Simulation summary

Calculations on GaLi₂O₈RhTi₂ in Cmc2₁, No. 36 with r²SCAN yield a crystallographic density D_x of 4.85 g/cm³, a decomposition energy (negative if stable) of 42 meV atom⁻¹ and an energy of cohesion of 5.55 eV/atom.

Calculations on B₁₆Hg₄Sc₃Zr₆ in C2/m, No. 12 with r²SCAN yield a crystallographic density D_x of 7.58 g/cm³, a decomposition energy (negative if stable) of 18 meV atom⁻¹, an energy of cohesion of 5.95 eV/atom and a DOS at the Fermi level of 0.20 per eV per atom.

Calculations on the (101) surface of Pd2CuAl in I4/mmm with r²SCAN yield a surface energy γ of 1.82 J/m2.

Calculations on N₈O₂Ti₉ in C2/m, No. 12 with r²SCAN yield a modulus of elasticity in shear of 162 GPa and an elastic modulus (E) of 398 GPa.

With HSE06, we obtain for GeSeS in Pmmn a calculated E_g of 1.02 eV.

Calculations on Ca₃NSb in P6₃/mmc, No. 194 with r²SCAN yield a bulk modulus B of 54 GPa.

With r²SCAN, we obtain for PbSb2O6-type SrSb2O6 in P-31m a crystallographic density D_x of 5.42 g/cm³, a decomposition energy (negative if stable) of -104 meV atom⁻¹ and an energy of cohesion of 4.74 eV/atom.

Calculations on MnO₈Sn₃ in Cmmm, No. 65 with r2SCAN+rVV10 yield a modulus of elasticity in shear of 104 GPa and an elastic modulus (E) of 269 GPa.

With r²SCAN, we obtain for Li at an interstitial site in calcium metavanadate in C2/m, No. 12 a ΔV_rel(Li_i) of -22.2 Å3 and a change in total magnetic moment of the cell on adding one Li atom of 1 μB.

Calculations on interstitial Ni in HfSiO4 in I41/amd with r2SCAN, against HSE06's band edges yield a donor ionization energy of 2.71 eV, an acceptor CTL w.r.t. VBM of 5.89 eV and a depth of the defect's deepest level from the nearer band edge of 3.39 eV.

With HSE06, we obtain for BaCaSmAgO5 in Pmc21 (remark: 4f levels left out) a calculated direct band gap of 2.48 eV and a calculated band gap in the presence of spin-orbit coupling of 2.29 eV.

With r²SCAN, we obtain for interstitial He in Sc5Ta2N8 in Cmcm an interstitial helium binding energy of -2.36 eV, a ΔV_rel(He_i) of 8.2 Å3 and a change in total magnetic moment of the cell on adding one He atom of 0.00 μB.